Simulation summary

Task: estimate the r²SCAN result for an In atom (bonded to 6 O; 2.48 Å from the defect) at interstitial H (charge +1; as a hydroxyl; nearest metals Zn at 2.4 Å, In at 2.5 Å, Zn at 2.5 Å, In at 2.9 Å and Zn at 3.1 Å) in amorphous In-Zn-O with In:Zn = 2:1 (remark: not checked against measurements; a learned potential made the glass; without the cell's charged background, about 0.2 eV higher per unit of positive charge; with the core hole its sign may differ).
Answer: initial-state In 1s binding-energy shift (relative to its element's mean in the defect-free film) -0.21 eV and initial-state In 1s binding-energy shift (relative to the same atom without the defect) 0.23 eV

Q: What does ωB97M-V//ωB97X-D3(BJ) give for the reactant complex of the gas-phase protolysis YCp3 + N2H4 → Y(NH2NH)Cp2 + CpH (S = 0) (remark: not checked against measurements)?
A: The enthalpy at 298 K relative to the separated reactants is -84.8 kJ/mol.

Q: What does r²SCAN give for S on C's site next to a vacancy of Si in 4H-SiC (P63mc) (on the hexagonal site of Si and the quasi-cubic site of C, net spin 1 μB at charge +1 and 2 μB at charge 0) (remark: the spin is unsure; may be a broken-symmetry spin state; such barriers missed their lab check, and real ones can be far lower)?
A: The Marcus capture barrier (electron capture at charge +1) is 1.84 eV, the classical capture barrier from the configuration-coordinate curves (hole capture at charge 0) is 0.35 eV and the Marcus capture barrier (hole capture at charge 0) is 0.41 eV.

Q: What does r2SCAN+rVV10//rev-vdW-DF2 give for cyclo[CCHCHCHCH] on O-precovered Ir(211) (5.5 O per nm²) (in-plane cell area 1.09 nm²) (remark: the same calculation in rev-vdW-DF2 missed its lab check on clean surfaces)?
A: The formation energy (against CH4(g) and H2(g)) is 5.38 eV and the change in adsorption energy from the clean surface (positive if weaker) is 1.02 eV.

Q: What does r²SCAN give for a S dopant on an O site complexed with a Mg dopant on a Si site in α-quartz silicon(IV) oxide (#154) (charge +2, C1 symmetry, local vibrational mode: the only one, mainly a stretch of O-S, in a phonon gap) (remark: its lab check passed, but had no case like this; may lie within the host's longitudinal optical band)?
A: The isotope shift of the harmonic wavenumber (³⁴S in place of ³²S at the defect's S) is -4.4 cm-1.

Q: What does HSE06+D3(BJ) give for S on O's site near the interface of amorphous HfO2 on monolayer WS2 (3.0 Å into the amorphous HfO2 from interface 1, at a site bonded to 3 Hf) (remark: one site in one model; a metastable level; includes a wider rearrangement of the stack; not converged with the cell's size; this method missed its lab check)?
A: The transition level above valence band of monolayer WS2 (+4/+3) is 1.85 eV, the transition level below conduction band of monolayer WS2 (+4/+3) is 0.22 eV, the transition level above valence band of amorphous HfO2 (+4/+3) is 3.13 eV, the transition level below conduction band of amorphous HfO2 (+4/+3) is 2.43 eV, the transition level above valence band of monolayer WS2 (+3/+2) is 0.12 eV and the transition level below conduction band of monolayer WS2 (+3/+2) is 1.95 eV.

Q: What does HSE give for P21/c Hf0.5Zr0.5O2 co-doped with 6.25% Al on the cation sublattice and 3.12% H on the anion sublattice (cell and ions relaxed to zero stress, single Hf15Zr15Al2O62H2 SQS cell) (remark: not checked against measurements)?
A: The mean optical permittivity is 4.34.

Task: estimate the r2SCAN+rVV10 with HSE06 band edges result for a Si dopant on an As site in ordered AlSb0.5As0.5 (#115) (ordered alloy) (remark: spin-orbit coupling matters here, and is left out; may be too deep; only probably shallow; this method missed its lab check).
Answer: transition level above valence band (0/-1) 0.11 eV and transition level below conduction band (0/-1) 1.22 eV